[r2SCAN] Bi2RuFeO6 (space group P4/mmm), at 10 GPa: density of electronic states g(E) within roughly 0.2 eV on either side of the Fermi level = 0.236 states/eV per atom, spin polarisation in the vicinity of the Fermi level = -56.12 %, maximum local spin moment = 3.962 μB
[r2SCAN+rVV10] intermetallic Pt₂Sn₃ (space group P2₁/m, No. 11), (010) plane strained biaxially by -1.5%: density of electronic states g(E) within roughly 0.2 eV on either side of the Fermi level = 0.312 states/eV per atom
[HSE06] intermetallic Zr₄Nb₅ (space group P3̄m1, No. 164): density of electronic states g(E) within roughly 0.2 eV on either side of the Fermi level = 0.863 states/eV per atom
[OFR2] rubidium neodymium oxide (RbNdO₂) (space group R3̄m, No. 166): density of electronic states g(E) within roughly 0.2 eV on either side of the Fermi level = 0.768 states/eV per atom, mean Fermi velocity ⟨vF⟩ = 1.153 10⁵ m/s, spin polarisation in the vicinity of the Fermi level = 100 %, maximum local spin moment = 2.358 μB
[LAK] NaCl-type gallium monotelluride: density of electronic states g(E) within roughly 0.2 eV on either side of the Fermi level = 0.419 states/eV per atom, mean Fermi velocity ⟨vF⟩ = 10.89 10⁵ m/s
[AM05] intermetallic WPt₆Sn (space group P4/mmm, No. 123): density of electronic states g(E) within roughly 0.2 eV on either side of the Fermi level = 0.825 states/eV per atom
[AM05] vanadium manganese germanide (VMn₂Ge) (space group P4/mmm, No. 123), (100) plane strained biaxially by +2.4%: density of electronic states g(E) within roughly 0.2 eV on either side of the Fermi level = 0.814 states/eV per atom, mean Fermi velocity ⟨vF⟩ = 2.224 10⁵ m/s, spin polarisation in the vicinity of the Fermi level = -70.47 %, maximum local spin moment = 0.678 μB
[r2SCAN] scandium palladium antimonide (ScPd₆Sb) (space group P4/mmm, No. 123), +2.4% biaxial strain in (100), no Poisson relaxation: density of electronic states g(E) within roughly 0.2 eV on either side of the Fermi level = 0.359 states/eV per atom, average in-plane stress (tensile positive) = 7.698 GPa
[r2SCAN] intermetallic CoNi₂In (space group P4/mmm, No. 123): density of electronic states g(E) within roughly 0.2 eV on either side of the Fermi level = 0.799 states/eV per atom, mean Fermi velocity ⟨vF⟩ = 3.451 10⁵ m/s, spin polarisation in the vicinity of the Fermi level = -49.31 %, maximum local spin moment = 2.084 μB
[mBEEF] intermetallic TiTa₂Mo₆ (space group P3̄1m, No. 162): density of electronic states g(E) within roughly 0.2 eV on either side of the Fermi level = 0.684 states/eV per atom
[PBEsol] La2PdAuO6 (space group R-3): density of electronic states g(E) within roughly 0.2 eV on either side of the Fermi level = 0.410 states/eV per atom
[PBEsol] intermetallic YCo₃Ni₂ (space group P6/mmm, No. 191), up-up-down magnetic order: density of electronic states g(E) within roughly 0.2 eV on either side of the Fermi level = 1.740 states/eV per atom, maximum local spin moment = 0.313 μB
[HSE06] CrRuPd6 (space group P4/mmm): density of electronic states g(E) within roughly 0.2 eV on either side of the Fermi level = 0.625 states/eV per atom, spin polarisation in the vicinity of the Fermi level = 5.25 %, maximum local spin moment = 3.675 μB
[optB86b-vdW] HfSnSeTe₃ (space group Pm, No. 6): density of electronic states g(E) within roughly 0.2 eV on either side of the Fermi level = 0.298 states/eV per atom
[rev-vdW-DF2] Hf2VS6 (space group R-3), at 3 GPa (remark: doubtful): density of electronic states g(E) within roughly 0.2 eV on either side of the Fermi level = 0.474 states/eV per atom
[MS-B86bl] intermetallic ErLi₂Au₃ (space group P4/mmm, No. 123), keeping the LaLi₂Au₃ lattice (remark: doubtful: the cell isn't fully relaxed): density of electronic states g(E) within roughly 0.2 eV on either side of the Fermi level = 1.025 states/eV per atom, spin polarisation in the vicinity of the Fermi level = -69.23 %, maximum local spin moment = 2.486 μB